First-principles data

mBEEF run on TiPt₇ (C2/m), Mo_Ti, 1/4 substitution finished: density of states within about 0.4 eV of the Fermi energy = 0.883 states/eV per atom
DFT (PBEsol) run on Mg₂Sc₆O (Fm3̄m), Mn_Mg, 1/8 substitution finished: unit-cell edge length a = 8.964 Å, average distance from the impurity site to the 12 nearest atoms = 3.076 Å, per-atom volume change ΔV/V0 = -1.346 %
hybrid DFT (HSE06) run on MgZn₃Se₂TeS (Cm) finished: atomic volume = 24 Å3/atom
hybrid DFT (HSE06) run on In₃Ga₂PAs₄ (Cm) finished: unit-cell edge length a = 13.81 Å, unit-cell parameter b = 4.166 Å, unit-cell edge length c = 10.21 Å, density = 5.285 g/cm3, mean NN distance = 2.482 Å, conventional-cell β = 119.4 degrees
HSEsol run on LiSn₃BiTe₅ (R3m) finished: calculated E_gap = 0.5 eV
MS2 run on BaTa₂O₆ (P3̄1m) (remark: doubtful: it includes the strain energy of another functional's geometry) finished: formation energy from the elements = -3.0 eV per atom
DFT (PBEsol) run on MnFeAl2, (110) film, about 8 Å thick, with Ru for the outermost Fe finished: work function = 4.6 eV
DFT (PBEsol) run on Al₂In₄N₅As (Cm) finished: ΔH_mix relative to In₆N₅As (P31m) and Al₆N₅As (P31m) = 32.24 meV atom⁻¹
DFT (PBEsol) run on Cu3Au-type MnPt₃, Ir_Pt, 8.33% Ir doping finished: density of states within about 0.4 eV of the Fermi energy = 0.862 states/eV per atom, spin polarization near the Fermi level = 41.02 %, net spin magnetization integrated over the cell = 16.03 μ_B, largest atomic spin magnetic moment = 3.702 μ_B
vdW-DF-cx run on TaWS₄ (P6̄m2) finished: density of states within about 0.4 eV of the Fermi energy = 0.345 states/eV per atom
DFT (r2SCAN) run on TaCo₄Ga₃ (I4/mmm), (100) slab, d_slab = 6.1 Å finished: calculated E_gap = 0.0 eV
DFT (PBEsol) run on GaAlAsSb (Pmc2₁) finished: formation energy from the elements = -0.2 eV per atom
DFT (PBEsol) run on Cs₂CuMnI₅Cl (Fmm2) (remark: doubtful: the cell and its end members may not have kept one structure) finished: ΔH_mix relative to Cs₂CuMnCl₆ (I4/mmm) and Cs₂CuMnI₆ (I4/mmm) = 2.793 meV atom⁻¹
HSE06+D3(BJ) run on ZrTi₂Sn₂S₁₀ (C2/m), 2D form, 2-layer finished: calculated minimum direct band gap = 1.742 eV, harmonic average of the effective mass of holes over crystal directions = 0.439 m_0
hybrid DFT (HSE06) run on Ta₆Nb₅ (C2/m), (100) slab, d_slab = 11.7 Å (remark: doubtful: it includes the strain energy of another functional's geometry) finished: surface energy per unit area = 2.7 J/m²
r2SCAN+SOC run on TiWSi (Pnma), Nb substituting for Ti, 1 in 8 finished: substitution energy = 0.4 eV
DFT (PBEsol) run on ScTi2PtN (I4/mcm), (100) surface, 5.7 Å film finished: work function = 3.0 eV
hybrid DFT (HSE06) run on Ag5Al3 (C2/m), (100) surface, 9.2 Å film finished: work function = 4.3 eV
DFT (PBEsol) run on BaSrAg₂Zn₂ (P3̄m1), (112̄0) slab, d_slab = 6.9 Å finished: surface energy per unit area = 0.8 J/m²
DFT (r2SCAN) run on Y₃WO₇ (C222₁), N_O (site 2 of 5), 1/28 substitution finished: density of states within about 0.4 eV of the Fermi energy = 0.238 states/eV per atom
hybrid DFT (HSE06) run on Ni₂AlP (P2₁/c), (010) slab, d_slab = 5.4 Å finished: work function = 4.9 eV
DFT (PBEsol) run on Zr₂TiIr₂In₃ (Amm2), (010) slab, d_slab = 6.4 Å finished: density of states within about 0.2 eV of the Fermi energy = 0.883 states/eV per atom
optPBE-vdW run on In₃AlN₃P (P3m1), C_N (next to 1 Al), 1/12 substitution finished: density of states within about 0.4 eV of the Fermi energy = 0.078 states/eV per atom
optB88-vdW run on La3ZrO (Pm-3m) finished: density of states within about 0.4 eV of the Fermi energy = 1.082 states/eV per atom
r2SCAN+rVV10 run on ilmenite MgTiO₃, Ta_Mg, 1/14 substitution finished: calculated largest eigenvalue gap in the neighborhood of the Fermi level = 3.475 eV, calculated gap between the highest occupied and lowest unoccupied levels = 0.421 eV; vs measured: undoped MgTiO3 (geikielite, R-3): band gap 3.7 eV
DFT (r2SCAN) run on MnCo₄Ga₅ (P4/mmm) (remark: doubtful) finished: lowest ω_opt(Γ) (< 0 if imaginary) = 70.47 cm-1
DFT (r2SCAN) run on HgZn₂S₂Se (R3m), (112̄0) slab, d_slab = 3.9 Å finished: surface energy per unit area = 0.2 J/m²
DFT (r2SCAN) run on Pt7Cu4 (P-1), (010) surface, 4.6 Å film finished: surface energy per unit area = 2.0 J/m²
EAM (force field) run on MoPt2 (Immm), (001) surface, 12.4 Å film finished: surface energy per unit area = 2.3 J/m²
rVV10 run on HfSbSe₄ (C2/m), 2D form, 2-layer finished: energy of cleavage = 0.4 J/m²
DFT (r2SCAN) run on V₅Ge (Cmmm) finished: atomic volume = 13 Å3/atom
DFT (PBEsol) run on KHBr₂ (I4/mcm) finished: elastic constant C13 = 6.63 GPa, elastic constant C33 = 16.96 GPa, elastic constant C44 = 5.20 GPa, Poisson's ratio (Hill) = 0.269, vL (polycrystal) = 2.716 km/s, transverse elastic wave velocity in the polycrystal = 1.528 km/s